{"formula": "H in Rh with 2000 ppm Ir at 150 °C and −1.5 GPa", "xc": "VASP (PBEsol)", "remark": "positive pressure is hydrostatic tension", "migration energy [eV]": 0.566, "trap binding energy E_b [eV]": -0.00733, "log10 D_eff (D_eff in m²/s)": -13.05, "log10 of the apparent Sieverts constant in mol m⁻³ Pa^(−1/2)": -1.60}
{"formula": "hydrogen in tungsten with 12 vacancies per million lattice sites at 500 °C under an applied −1 GPa", "xc": "Our DFT code (LDA)", "remark": "positive pressure is hydrostatic tension", "migration energy [eV]": 0.153, "trap binding energy E_b [eV]": 1.25, "log10 of the apparent Sieverts constant in mol m⁻³ Pa^(−1/2)": -1.22, "log₁₀ of the permeability Φ in mol/(m·s·Pa^0.5)": -12.96}